DFT results

| Crystal | Space group | Case | Theory | Remark | Electron affinity [eV] |
|---|---|---|---|---|---|
| cubic SrF2(111) slab | - | 6.6 Å film | HSE06@PBE | - | 1.12 |
| beta-ThCl4(110) slab | - | 14.9 Å film | HSEsol | doubtful: the k-points may have missed a band edge, or a crossing of bands | 3.87 |
| Si2Ge2H | - | nanosheet, with Br for the outermost H | HSE06@PBE | - | 4.62 |
| Sn2SSe | Pmc21 | sheet, 1 layer | rev-vdW-DF2 | - | 3.43 |